Computed values

compound, space group, method, volume [Å³ per atom]
Na2MnRhP2, "P4/nmm, No. 129", DFT-r2SCAN, 18.1